crystal	space group	system	method	remark	result
baddeleyite (zirconium oxide)	-	Ge-F pair (Ge(Zr)–F(i)), charge 0, spin 1/2, about C1 symmetry, nucleus: Zr with 7 O at 2.08 to 2.36 Å and 1 F at 2.15 Å, 2.21 Å from the atom with the most spin	DD-PBE0 on HSE06 geometries	a lower, rearranged state exists; the sign means little, as η is near 1	⁹¹Zr quadrupole coupling constant CQ -27.6 MHz
ordered Hf0.5Zr0.5O2	Pc	Sc-Sr pair (Sc(Hf)–Sr(Hf)), polar orthorhombic phase, Hf and Zr in alternate (001) planes, charge 0, spin 1/2, about C1 symmetry, nucleus: Zr with 7 O at 2.02 to 2.32 Å, 2.12 Å from the atom with the most spin	PBEsol on HSE06 geometries	a lower, rearranged state exists	⁹¹Zr quadrupole coupling constant CQ -21.7 MHz; atomic spin population (Voronoi partitioning) -0.008 electrons